First-principles data

DFT-PBEsol gives Mo2Ru2CoIrSi6 (space group Fmm2) a volume of 15.0 Å³ per atom.
r2SCAN+rVV10 predicts that TiV5Al2C4 (space group P3m1, trigonal) has a volume of 11.1 Å³ per atom.
DFT-r2SCAN gives HgGe2Sn2Te5 (space group Imm2, orthorhombic) a volume of 29.3 Å³ per atom.
DFT-r2SCAN predicts that YBiO2Se (space group Cmcm, orthorhombic) has a volume of 18.0 Å³ per atom.